Co₃P₂Pr (No. 59)
functional: r2SCAN meta-GGA
net magnetic moment excluding 4f moments: 1.3 μB per formula unit
magnetic polarization J with 4f moments omitted: 0.18 T
percentage spin polarisation at E_F without 4f moments: 32

FeLiO₆Pm₂ (No. 148)
functional: r²SCAN+U
net magnetic moment excluding 4f moments: 0.00 μB per formula unit

ErFe₄Ge₂ (No. 58)
functional: r2SCAN meta-GGA
net magnetic moment excluding 4f moments: 9.71 μB per formula unit
magnetic polarization J with 4f moments omitted: 1.09 T
percentage spin polarisation at E_F without 4f moments: -14

NpO₄Tm (No. 166)
functional: r2SCAN meta-GGA
net magnetic moment excluding 4f moments: 2 μB per formula unit
magnetic polarization J with 4f moments omitted: 0.31 T

B₄MnNd (No. 55)
functional: r2SCAN meta-GGA
net magnetic moment excluding 4f moments: 0.00 μB per formula unit

NdFe4Al8 (I4/mmm)
functional: r2SCAN meta-GGA
net magnetic moment excluding 4f moments: 7.38 μB per formula unit
magnetic polarization J with 4f moments omitted: 0.44 T
percentage spin polarisation at E_F without 4f moments: -40

Cr₂LaO₈Pr (No. 119)
functional: r²SCAN+U
net magnetic moment excluding 4f moments: 0.00 μB per formula unit

pyrochlore Mn₂O₇Tm₂
functional: r²SCAN+U
net magnetic moment excluding 4f moments: 6 μB per formula unit
magnetic polarization J with 4f moments omitted: 0.59 T